crystal, space group, method, calculated direct band gap [eV]
Ca2WPN5, No. 3, DFT-PBEsol, 2.23
CsAgCd2Te3, No. 131, DFT-HSE06, 0.91